Simulation summary

At the hybrid DFT (HSE06) level, the Al_Si-F_O complex in quartz (silicon(IV) oxide) (P3_221, no. 154) (minimum-energy configuration at every charge state) (remark: the pair may not be bound; energies and stresses disagree on it; its two charges lie on unlike sites or axes; not checked against measurements) shows a pressure coefficient of the transition level's height above the valence band (0/-2) of 9 meV/GPa and a pressure coefficient of the transition level's depth below the conduction band (0/-2) of 96 meV/GPa.